Computed values

compound	system	method	remark	result
OH-terminated bixbyite In2O3(111) with a bridging OH density of 3.4 nm⁻²	surface In atom (bonded to 5 O, and to N of the adsorbate; 1.7 Å below the adsorbate-free surface's top heavy atom; one of 3 alike) beside the adsorbed product of the step OH* + N2H4 → NHNH2* + H2O, coverage 0.56 per nm²	PBEsol ΔSCF on r²SCAN+rVV10 geometries	its calibration, in a metal, may not carry over; the product may have lower forms	BE(In 3d5/2) relative to E_vac of the surface prior to adsorption (single-line experimental calibration) 448.49 eV
half-monolayer (2×1) phase of O in triply coordinated sites on W(110)	In atom (in C2H6In; bonded to 2 C, and to 3 W of the surface) of the adsorbed product of the step InMe3 → InMe2* + Me*, coverage 0.88 per nm²	RPBE ΔSCF on r²SCAN+rVV10 geometries	its lab check passed, but had no case like this; its calibration, in a metal, may not carry over; the product may have lower forms	In 3d5/2 BE (vs. E_F, one-point calibration to experiment) 444.04 eV
bare non-crystalline Al2O3	In atom (bonded to 2 C, and to O of the surface) of intact adsorbed InMe3, coverage 0.90 per nm²	r²SCAN ΔSCF on r²SCAN+rVV10 geometries	its lab check passed, but had no case like this; one small patch, and a learned potential made the glass; partly dissociated, with a bond stretched by over 18%; its calibration, in a metal, may not carry over; at best metastable, as a reacted form is lower	BE(In 3d5/2) relative to E_vac of the surface prior to adsorption (single-line experimental calibration) 450.94 eV
Ru(0001) with 1 ML of H in fcc sites	In atom (in a molecule with no bond to the surface; bonded to 3 C) of intact adsorbed InMe3, coverage 0.99 per nm²	RPBE ΔSCF on r²SCAN+rVV10 geometries	its lab check passed, but had no case like this; its calibration, in a metal, may not carry over; a charge-transfer final state, so the main line may lie higher	In 3d5/2 BE (vs. E_F, one-point calibration to experiment) 443.47 eV
trimethylsilylated α-cristobalite SiO2(101) (2.4 OSiMe3/nm², 2.4 OH/nm²)	In atom (bonded to 3 Cl, and to O of the surface) of intact adsorbed InCl3, coverage 0.61 per nm²	PBEsol ΔSCF on r²SCAN+rVV10 geometries	its lab check passed, but had no case like this; one of several forms of this termination; its calibration, in a metal, may not carry over	BE(In 3d5/2) relative to E_vac of the surface prior to adsorption (single-line experimental calibration) 450.91 eV
clean InP(110) slab	surface In atom (bonded to 3 P, and to O of the adsorbate; 0.5 Å below the adsorbate-free surface's top heavy atom; one of 2 alike) beside intact adsorbed MoO2Cl2, coverage 0.68 per nm²	r²SCAN ΔSCF on r²SCAN+rVV10 geometries	its lab check passed, but had no case like this; its calibration, in a metal, may not carry over	BE(In 3d5/2) relative to E_vac of the surface prior to adsorption (single-line experimental calibration) 449.28 eV
hydroxylated monoclinic HfO2(-111), with 2.3 terminal OH and 2.3 bridging OH per nm²	In atom (bonded to 3 Cl, and to 2 O of the surface) of intact adsorbed InCl3, coverage 0.76 per nm²	r²SCAN ΔSCF on r²SCAN+rVV10 geometries	its lab check passed, but had no case like this; its calibration, in a metal, may not carry over	BE(In 3d5/2) relative to E_vac of the surface prior to adsorption (single-line experimental calibration) 450.35 eV
bare TiN(100)	In atom (in C2H6In; bonded to 2 C, and to N and Ti of the surface) of the adsorbed product of the step InMe3 → InMe2* + Me*, coverage 0.86 per nm²	r²SCAN ΔSCF on r²SCAN+rVV10 geometries	its lab check passed, but had no case like this; its calibration, in a metal, may not carry over; the product may have lower forms	In 3d5/2 BE (vs. E_F, one-point calibration to experiment) 443.70 eV